Calculations on a Ga atom (neighbours O at 1.84, 1.86, 1.87 and 1.87 Å; nearest metal Ga at 2.89 Å; 6.69 Å from the defect) at an O vacancy holding one H (charge 0; as H on metal; the missing O was bonded to 3 Ga; nearest metals Ga at 2.0 Å, Ga at 2.1 Å, Ga at 2.1 Å, Ga at 3.0 Å and Ga at 3.2 Å) in am-Ga2O3 with HSE06 on r²SCAN geometries (remark: not checked against measurements; a learned potential made the glass; this method's Ga and In couplings were 30 to 70% too small in two measured radicals; the isotropic part lacks core polarization; this form is never the stable one in HSE06) yield an isotropic ⁶⁹Ga hyperfine coupling of 58.7 MHz, a principal ⁶⁹Ga hyperfine value (smallest in size) of 56.3 MHz, a principal ⁶⁹Ga hyperfine value (middle in size) of 56.5 MHz and a principal ⁶⁹Ga hyperfine value (largest in size) of 63.2 MHz.